CrLi8S6 (P63cm, no. 185) / r2SCAN meta-GGA / electron effective mass mn* (density of states): 16 m₀ / effective DOS Nc (T = 300 K): 1.5e+21 cm⁻³ / energy offset of the next same-spin conduction band: 0.00 eV / energy of the opposite-spin conduction band minimum above the CBM: 0.84 eV / effective mass of holes: 2.2 m₀ / density of states effective mass of holes: 2.6 m₀
FeGe2O7Sm (P21/c, no. 14) / r2SCAN+U / electron effective mass mn* (density of states): 23 m₀ / effective DOS Nc (T = 300 K): 2.7e+21 cm⁻³ / energy offset of the next same-spin conduction band: 0.00 eV / effective mass of holes: 19 m₀ / density of states effective mass of holes: 14 m₀ / NV (300 K): 1.4e+21 cm⁻³
Br4GaRb2Tl (P2/m, no. 10) / r2SCAN+rVV10 / electron effective mass mn* (density of states): 0.50 m₀ / effective DOS Nc (T = 300 K): 8.8e+18 cm⁻³ / energy of the next conduction band above the lowest one: 0.73 eV / effective mass of holes: 5.0 m₀ / density of states effective mass of holes: 11 m₀ / NV (300 K): 8.9e+20 cm⁻³
Cs2F6Li2Ni (C2/m, no. 12) / r2SCAN+U / electron effective mass mn* (density of states): 6.3 m₀ / effective DOS Nc (T = 300 K): 4e+20 cm⁻³ / energy offset of the next same-spin conduction band: 0.59 eV / energy of the opposite-spin conduction band minimum above the CBM: 1.94 eV / effective mass of holes: 27 m₀ / density of states effective mass of holes: 15 m₀
AlKSb4 (Pnma, no. 62) / r2SCAN+rVV10 / electron effective mass mn* (density of states): 0.34 m₀ / effective DOS Nc (T = 300 K): 5.1e+18 cm⁻³ / energy of the next conduction band above the lowest one: 0.00 eV / effective mass of holes: 0.33 m₀ / density of states effective mass of holes: 0.46 m₀ / NV (300 K): 7.8e+18 cm⁻³
ILiO6Pb2 (C2/m, no. 12) / r2SCAN meta-GGA / electron effective mass mn* (density of states): 1.2 m₀ / effective DOS Nc (T = 300 K): 3.4e+19 cm⁻³ / energy of the next conduction band above the lowest one: 2.98 eV / effective mass of holes: 1.7 m₀ / density of states effective mass of holes: 4.7 m₀ / NV (300 K): 2.6e+20 cm⁻³
AsCs5F2O4 (Amm2, no. 38) / r2SCAN+rVV10 / electron effective mass mn* (density of states): 0.52 m₀ / effective DOS Nc (T = 300 K): 9.4e+18 cm⁻³ / energy of the next conduction band above the lowest one: 1.12 eV / effective mass of holes: 3.6 m₀ / density of states effective mass of holes: 10 m₀ / NV (300 K): 8.1e+20 cm⁻³
CsPbScCl6 (P312) / r2SCAN+rVV10 / electron effective mass mn* (density of states): 33 m₀ / effective DOS Nc (T = 300 K): 4.7e+21 cm⁻³ / energy of the next conduction band above the lowest one: 0.00 eV / effective mass of holes: 15 m₀ / density of states effective mass of holes: 12 m₀ / NV (300 K): 9.9e+20 cm⁻³
CaMg2Se3 (Immm, no. 71) / r2SCAN meta-GGA / electron effective mass mn* (density of states): 0.82 m₀ / effective DOS Nc (T = 300 K): 1.9e+19 cm⁻³ / energy of the next conduction band above the lowest one: 0.29 eV / effective mass of holes: 0.76 m₀ / density of states effective mass of holes: 0.77 m₀ / NV (300 K): 1.7e+19 cm⁻³
CrNiRb2S4 (Fddd, no. 70) / r2SCAN+rVV10 / electron effective mass mn* (density of states): 4.1 m₀ / effective DOS Nc (T = 300 K): 2.1e+20 cm⁻³ / energy offset of the next same-spin conduction band: 0.00 eV / energy of the opposite-spin conduction band minimum above the CBM: 0.31 eV / effective mass of holes: 2.0 m₀ / density of states effective mass of holes: 2.5 m₀
Br8CrCsPb2 (P-1, no. 2) / r2SCAN+U+rVV10 / electron effective mass mn* (density of states): 8.8 m₀ / effective DOS Nc (T = 300 K): 6.6e+20 cm⁻³ / energy offset of the next same-spin conduction band: 0.02 eV / effective mass of holes: 2.0 m₀ / density of states effective mass of holes: 3.7 m₀ / NV (300 K): 1.8e+20 cm⁻³
C10H16BrCuN4Se2 (C2/c, no. 15) / r2SCAN+rVV10 / electron effective mass mn* (density of states): 7.4 m₀ / effective DOS Nc (T = 300 K): 5e+20 cm⁻³ / energy of the next conduction band above the lowest one: 0.00 eV / effective mass of holes: 6.3 m₀ / density of states effective mass of holes: 12 m₀ / NV (300 K): 1.1e+21 cm⁻³
As2K4O5 (Cm, no. 8) / r2SCAN meta-GGA / electron effective mass mn* (density of states): 2.7 m₀ / effective DOS Nc (T = 300 K): 1.1e+20 cm⁻³ / energy of the next conduction band above the lowest one: 0.39 eV / effective mass of holes: 6.1 m₀ / density of states effective mass of holes: 4.8 m₀ / NV (300 K): 2.6e+20 cm⁻³
ordered Na0.5Li0.5NbO2 (P-3m1, no. 164) / r2SCAN meta-GGA / electron effective mass mn* (density of states): 6.2 m₀ / effective DOS Nc (T = 300 K): 3.9e+20 cm⁻³ / energy of the next conduction band above the lowest one: 0.00 eV / effective mass of holes: 0.73 m₀ / density of states effective mass of holes: 0.78 m₀ / NV (300 K): 1.7e+19 cm⁻³
Li4MnO6Pb (C2, no. 5) / r2SCAN+U / electron effective mass mn* (density of states): 4.6 m₀ / effective DOS Nc (T = 300 K): 2.5e+20 cm⁻³ / energy offset of the next same-spin conduction band: 0.06 eV / effective mass of holes: 2.7 m₀ / density of states effective mass of holes: 4.2 m₀ / NV (300 K): 2.2e+20 cm⁻³
BaF6Sn2 (C2/c, no. 15) / r2SCAN meta-GGA / electron effective mass mn* (density of states): 3.3 m₀ / effective DOS Nc (T = 300 K): 1.5e+20 cm⁻³ / energy of the next conduction band above the lowest one: 0.06 eV / effective mass of holes: 3.4 m₀ / density of states effective mass of holes: 5.5 m₀ / NV (300 K): 3.2e+20 cm⁻³
F6PdRbRh (Imma, no. 74) / r2SCAN meta-GGA / electron effective mass mn* (density of states): 7.2 m₀ / effective DOS Nc (T = 300 K): 4.9e+20 cm⁻³ / energy offset of the next same-spin conduction band: 0.15 eV / effective mass of holes: 7.6 m₀ / density of states effective mass of holes: 9.1 m₀ / NV (300 K): 6.9e+20 cm⁻³
O12UY6 (R-3, no. 148) / r2SCAN meta-GGA / electron effective mass mn* (density of states): 21 m₀ / effective DOS Nc (T = 300 K): 2.5e+21 cm⁻³ / energy of the next conduction band above the lowest one: 0.72 eV / effective mass of holes: 4.3 m₀ / density of states effective mass of holes: 12 m₀ / NV (300 K): 1.1e+21 cm⁻³
Ca2In2O5 (Ima2, no. 46) / r2SCAN meta-GGA / electron effective mass mn* (density of states): 0.36 m₀ / effective DOS Nc (T = 300 K): 5.4e+18 cm⁻³ / energy of the next conduction band above the lowest one: 2.95 eV / effective mass of holes: 0.89 m₀ / density of states effective mass of holes: 2.3 m₀ / NV (300 K): 8.9e+19 cm⁻³
CaO8S2Sn (P-3m1, no. 164) / r2SCAN meta-GGA / electron effective mass mn* (density of states): 6.0 m₀ / effective DOS Nc (T = 300 K): 3.7e+20 cm⁻³ / energy of the next conduction band above the lowest one: 0.88 eV / effective mass of holes: 3.8 m₀ / density of states effective mass of holes: 7.1 m₀ / NV (300 K): 4.7e+20 cm⁻³
CuF6Tl2Zn (I4/mmm, no. 139) / r2SCAN meta-GGA / electron effective mass mn* (density of states): 19 m₀ / effective DOS Nc (T = 300 K): 2.1e+21 cm⁻³ / energy offset of the next same-spin conduction band: 2.55 eV / effective mass of holes: 2.9 m₀ / density of states effective mass of holes: 3.2 m₀ / NV (300 K): 1.5e+20 cm⁻³
ordered Ba0.5Ca0.5As (P-62m, no. 189) / r2SCAN+rVV10 / electron effective mass mn* (density of states): 0.93 m₀ / effective DOS Nc (T = 300 K): 2.3e+19 cm⁻³ / energy of the next conduction band above the lowest one: 0.30 eV / effective mass of holes: 0.73 m₀ / density of states effective mass of holes: 1.1 m₀ / NV (300 K): 3e+19 cm⁻³
NiO6OsRb2 (P-3m1, no. 164) / r2SCAN+U / electron effective mass mn* (density of states): 5.6 m₀ / effective DOS Nc (T = 300 K): 3.3e+20 cm⁻³ / energy offset of the next same-spin conduction band: 0.16 eV / effective mass of holes: 7.5 m₀ / density of states effective mass of holes: 8.0 m₀ / NV (300 K): 5.7e+20 cm⁻³
CuOTl (I-4m2, no. 119) / r2SCAN meta-GGA / electron effective mass mn* (density of states): 0.80 m₀ / effective DOS Nc (T = 300 K): 1.8e+19 cm⁻³ / energy of the next conduction band above the lowest one: 0.77 eV / effective mass of holes: 1.9 m₀ / density of states effective mass of holes: 3.8 m₀ / NV (300 K): 1.9e+20 cm⁻³